crystal & symmetry & case & functional & remark & result \\
\hline
trigonal ordered Hg$_{0.25}$Cd$_{0.75}$S$_{0.875}$Se$_{0.125}$ & P3m1 & - & WC & - & electron band mass 0.07 m_0 \\
tetragonal AuZnAs & P$\bar{4}$2m & - & HSE06 & doubtful & D(E) averaged from about 0.4 eV below to about 0.4 eV above E$_{F}$ 0.267 states/eV per atom \\
orthorhombic CaGa & Pnma & - & HSE06 & - & bulk modulus B 38 GPa \\
cubic YRu & Pm$\bar{3}$m & uniaxially strained by -2.25% along [111], zero transverse strain & r2SCAN & - & D(E) averaged from about 0.2 eV below to about 0.2 eV above E$_{F}$ 0.631 states/eV per atom; average electron speed at the Fermi level 7.191 10⁵ m/s; strain-induced change in total energy 5.219 meV per atom; axial stress under uniaxial loading (tensile positive) -4.014 GPa \\
tetragonal Fe$_{3}$Al$_{5}$ & P4/mmm & - & r²SCAN+SOC & doubtful: the average over energy may be far from the value at the Fermi level itself, and can even change the other way & D(E) averaged from about 0.2 eV below to about 0.2 eV above E$_{F}$ 0.551 states/eV per atom \\
tetragonal Ta$_{6}$TiV$_{3}$Ag$_{2}$ & I4mm & - & MACE-MPA-0 (machine-learned potential) & doubtful: it relaxed to a cell whose proportions differ from the given one's by over 8% & volume 17.0 Å³ per atom \\
rhombohedral Nb$_{4}$GaC$_{2}$ & R$\bar{3}$m & - & PET-MAD-S 1.6 (machine-learned potential) & - & elastic modulus C$_{44}$ 67.75 GPa; Poisson's ratio (Voigt–Reuss–Hill average) 0.297; longitudinal sound speed in the polycrystalline material 6.188 km/s; isotropic aggregate V$_{S}$ 3.327 km/s; Debye characteristic temperature from elastic data 454.6 K \\
orthorhombic ordered PbGe$_{0.8}$Sn$_{0.2}$ & Imm2 & - & r2SCAN & - & mass density 7.257 g/cc; nearest-neighbor distance averaged over all atoms 2.744 Å; unit cell dimension a 4.410 Å; lattice parameter b 4.494 Å; c-axis lattice parameter 33.37 Å; ⟨d⟩ from the Pb site to its 4 NNs 2.898 Å \\